Computed values

When Al3In4N8Sc in Pm, No. 6 (constrained to the ScGa4Al3N8 lattice) is calculated with r²SCAN, the mean nearest-neighbour (NN) spacing is 1.889 Å and the In-site bond length averaged over the 4 nearest neighbours is 2.025 Å.

We ran GGA-PBEsol on PtNiS2 in Pmmm (+3% biaxial strain in the (001) plane, other dimensions held) and found that its mean nearest-neighbour (NN) spacing is 2.241 Å, its shortest Ni–neighbor distance in the first coordination shell is 2.204 Å and its longest center-to-vertex distance in the Ni coordination polyhedron is 2.204 Å.

When Pt3NiGeSi3 in Pm (+3% uniaxial strain along [001], other dimensions held) is calculated with r²SCAN, the mean nearest-neighbour (NN) spacing is 2.419 Å, the shortest Ge–neighbor distance in the first coordination shell is 2.450 Å and the longest center-to-vertex distance in the Ge coordination polyhedron is 2.711 Å.

When Bi4CrMo in C2, No. 5 (uniaxial strain ∥ [001]: +3%, transverse dimensions constant) is calculated with GGA-PBEsol, the mean nearest-neighbour (NN) spacing is 2.816 Å, the shortest Mo–neighbor distance in the first coordination shell is 2.789 Å and the longest center-to-vertex distance in the Mo coordination polyhedron is 2.853 Å.

We ran GGA-PBEsol on Ga3AlN4 in Pm (+3% shear strain between [010] and [001]) and found that its mean nearest-neighbour (NN) spacing is 1.916 Å, its shortest N–neighbor distance in the first coordination shell is 1.895 Å and its longest center-to-vertex distance in the N coordination polyhedron is 1.961 Å.

We ran GGA-PBEsol on MoSi2Ti in Pmn2_1, No. 31 (+1.5% shear, axes [001] and [100]) and found that its mean nearest-neighbour (NN) spacing is 2.496 Å, its shortest Ti–neighbor distance in the first coordination shell is 2.536 Å and its longest center-to-vertex distance in the Ti coordination polyhedron is 2.661 Å.

We ran GGA-PBEsol on Ag7Cd in Cmmm, No. 65 (biaxially strained by +2% in the (010) plane, cell otherwise fixed) and found that its mean nearest-neighbour (NN) spacing is 2.913 Å, its shortest Ag–neighbor distance in the first coordination shell is 2.909 Å and its longest center-to-vertex distance in the Ag coordination polyhedron is 2.972 Å.

We ran GGA-PBE on Ni2Pd2PtSi3 in Pm, No. 6 (constrained to the Pd2Ni2GeSi3 lattice) and found that its mean nearest-neighbour (NN) spacing is 2.340 Å and its Pt-site bond length averaged over the 8 nearest neighbours is 2.607 Å.